Computed values

When a freestanding ZrO2 membrane with (111) faces and 5 cation layers, derived from the centrosymmetric Pbcn polymorph (indexed on a 5.0 × 5.6 × 5.2 Å cell, with 2 H2O taken up on each face per 48 Å² cell) is calculated with r2SCAN+rVV10 (remark: not checked against measurements; the Pbcn crystal isn't quite a minimum; it may have no barrier to the lower form; only metastable), the effective coordination number in cation layer 1 (counted from the surface, mean of both faces) is 5.5, the effective coordination number in cation layer 2 (counted from the surface, mean of both faces) is 5.8 and the effective coordination number in cation layer 3 (counted from the surface, mean of both faces) is 5.8.
We ran r2SCAN+rVV10 on a substrate-free HfO2 film 10 cation layers thick, cut parallel to the (112) plane of the tetragonal P42/nmc crystal (indexed on a 3.6 × 3.6 × 5.2 Å cell, bare) (remark: not checked against measurements; the film left that phase as it relaxed, and what it became depends on the search) and found that its effective coordination number in cation layer 1 (counted from the surface, mean of both faces) is 5.3, its effective coordination number in cation layer 2 (counted from the surface, mean of both faces) is 6.7, its effective coordination number in cation layer 3 (counted from the surface, mean of both faces) is 6.9, its effective coordination number in cation layer 4 (counted from the surface, mean of both faces) is 6.8 and its effective coordination number in cation layer 5 (counted from the surface, mean of both faces) is 6.8.
We ran r2SCAN+rVV10 on an unsupported (100) nanosheet comprising 3 cationic layers of orthorhombic Pca21-Hf0.5Zr0.5O2 (polar axis c, Hf and Zr in alternate planes, bare, faces named by its polarization as cut) (remark: not checked against measurements; the film left that phase as it relaxed, and what it became depends on the search) and found that its effective coordination number in cation layer 1 (counted from the polarization's positive face) is 4.7, its effective coordination number in cation layer 2 (counted from the polarization's positive face) is 5.5 and its effective coordination number in cation layer 3 (counted from the polarization's positive face) is 4.7.